According to r²SCAN+rVV10, initially bare rutile SnO2(110), after adsorbing 0.8 HBr per nm² (1.29 nm² cell) (remark: sensitive to the slab's thickness) has an E_HOMO of the slab's top half (vs. vacuum level) of -7.76 eV and a LUMO energy of the top half of the slab with respect to the vacuum level of -6.34 eV.
At the r²SCAN+rVV10 level, Cl-passivated Ge(111), one Cl per top Ge, with 2.4 nm⁻² O added by adsorption (simulation cell with a 1.25 nm² cross-section parallel to the surface) (remark: a rebuilt layer, which a real surface needn't reach; this method missed its lab check on level shifts) shows an E_HOMO of the slab's top half (vs. vacuum level) of -6.18 eV and a LUMO energy of the top half of the slab with respect to the vacuum level of -5.31 eV.
According to r²SCAN+rVV10, hexagonal La2O3(0001) + 0.8 HBr/nm² (adsorbed on the bare surface) (simulation cell with a 1.20 nm² cross-section parallel to the surface) has an E_HOMO of the slab's top half (vs. vacuum level) of -6.08 eV and a LUMO energy of the top half of the slab with respect to the vacuum level of -1.82 eV.
According to HSE06//r²SCAN+rVV10, β-Si3N4(10-10) (4.5 NH2/nm², 4.5 NH/nm²) after uptake of 1.5 HF/nm² (simulation cell with a 1.32 nm² cross-section parallel to the surface) has an E_HOMO of the slab's top half (vs. vacuum level) of -5.59 eV and a LUMO energy of the top half of the slab with respect to the vacuum level of -0.72 eV.
According to r²SCAN+rVV10, Br-for-H exchanged 4H-SiC(0001) (6.1 per nm²) starting from one H on every top Si (simulation cell with a 0.98 nm² cross-section parallel to the surface) (remark: on the hexagonally stacked one of this polytype's two terraces; this method missed its lab check on level shifts) has an E_HOMO of the slab's top half (vs. vacuum level) of -6.67 eV and a LUMO energy of the top half of the slab with respect to the vacuum level of -3.82 eV.
According to r²SCAN+rVV10, tetragonal SrTiO3(001) with SrO termination, initially bare, after exchange of 2.5 O/nm², each for 2 Br (simulation cell with a 1.21 nm² cross-section parallel to the surface) (remark: a rebuilt layer, which a real surface needn't reach) has an E_HOMO of the slab's top half (vs. vacuum level) of -6.98 eV and a LUMO energy of the top half of the slab with respect to the vacuum level of -4.58 eV.
At the r²SCAN+rVV10 level, fluorinated rutile GeO2(110) (5.6 terminal F/nm², 5.6 bridging F/nm²) (simulation cell with a 1.07 nm² cross-section parallel to the surface) (remark: sensitive to the slab's thickness) shows an E_HOMO of the slab's top half (vs. vacuum level) of -9.72 eV and a LUMO energy of the top half of the slab with respect to the vacuum level of -6.94 eV.
At the r²SCAN+rVV10 level, HCl-modified GaN(0001) (7.6 HCl adsorbed per nm², top Ga initially 75% OH-capped and 25% H2O-capped) (simulation cell with a 1.05 nm² cross-section parallel to the surface) (remark: a rebuilt layer, which a real surface needn't reach; the polar slab has an unscreened field; the starting surface has a lower form) shows an E_HOMO of the slab's top half (vs. vacuum level) of -7.19 eV and a LUMO energy of the top half of the slab with respect to the vacuum level of -4.25 eV.